{"compound": "CsClF", "space_group": "#139", "method": "EV93", "remark": "doubtful", "hole mass (harmonic mean over directions) [m_e]": 7.629}
{"compound": "InCdGaF₆", "space_group": "#149", "method": "DFT (r2SCAN)", "hole mass (harmonic mean over directions) [m_e]": 1.427}
{"compound": "InAl₇N₅As₃", "space_group": "#6", "method": "hybrid DFT (HSE06)", "remark": "doubtful: the gap is so narrow that the bands may be inverted", "hole mass (harmonic mean over directions) [m_e]": 0.358}
{"compound": "Tl₂PbCl₆", "space_group": "#164", "method": "DFT (r2SCAN)", "remark": "doubtful", "hole mass (harmonic mean over directions) [m_e]": 1.776}
{"compound": "In2Ga2P3Bi", "space_group": "Cmm2", "method": "AK13", "hole mass (harmonic mean over directions) [m_e]": 0.138}
{"compound": "Zr₂S₄Br₃Cl", "space_group": "#1", "method": "BEEF-vdW", "hole mass (harmonic mean over directions) [m_e]": 2.513}
{"compound": "Sr2CaWO6", "space_group": "C2/m", "method": "r2SCAN-L", "remark": "doubtful", "hole mass (harmonic mean over directions) [m_e]": 3.375}
{"compound": "Ca₃ZnN₂O", "space_group": "#123", "method": "vdW-DF3-opt1", "hole mass (harmonic mean over directions) [m_e]": 0.658}
{"compound": "K₂Li₄BiAs", "space_group": "#25", "method": "MS2", "hole mass (harmonic mean over directions) [m_e]": 0.284}
{"compound": "CaMg₃Te₄", "space_group": "#221", "method": "DFT (PBEsol)", "remark": "doubtful: the gap is so narrow that the bands may be inverted", "hole mass (harmonic mean over directions) [m_e]": 0.255}
{"compound": "CaMgSe₂", "space_group": "#160", "method": "DFT (PBEsol)", "hole mass (harmonic mean over directions) [m_e]": 0.369, "shear modulus (Hill average) [GPa]": 32.38, "Young's modulus (Hill average) [GPa]": 81.61, "energy relative to the R-3m structure [meV/atom]": 70.52, "Poisson's ratio (Hill average)": 0.260}
{"compound": "Na₂HgSnSe₂S₂", "space_group": "#5", "method": "DFT (PBEsol)", "hole mass (harmonic mean over directions) [m_e]": 0.532, "shear modulus (Hill average) [GPa]": 6.62, "Young's modulus (Hill average) [GPa]": 18.26, "highest zone-centre vibration of the computed cell [cm⁻¹]": 330.5, "energy of mixing from Na2HgSnSe4 and Na2HgSnS4 in the I-4 structure [meV/atom]": 1.749, "Poisson's ratio (Hill average)": 0.379}
{"compound": "TiSiO₄", "space_group": "#186", "method": "PBEsol+U", "remark": "doubtful", "hole mass (harmonic mean over directions) [m_e]": 1.780}
{"compound": "TiSe₂Cl₂", "space_group": "#2", "method": "optB88-vdW", "hole mass (harmonic mean over directions) [m_e]": 1.655}
{"compound": "AgBSe2", "space_group": "I-42d", "method": "DFT (r2SCAN)", "remark": "doubtful", "hole mass (harmonic mean over directions) [m_e]": 0.382}
{"compound": "InAlGaP₃", "space_group": "#9", "method": "DFT (PBEsol)", "hole mass (harmonic mean over directions) [m_e]": 0.242, "shear modulus (Hill average) [GPa]": 42.55, "Young's modulus (Hill average) [GPa]": 108.2, "highest zone-centre vibration of the computed cell [cm⁻¹]": 432.8, "energy of mixing from InAl2P3 and InGa2P3 in the Cc structure [meV/atom]": 1.946, "Poisson's ratio (Hill average)": 0.272}